According to r2SCAN, CdMgCaN2 in P3m1, No. 156 has a ρ_calc of 4.74 g/cm3, a signed distance to the hull of all other phases (positive above) of 133 meV atom⁻¹ and an atomisation energy per atom of 3.44 eV per atom.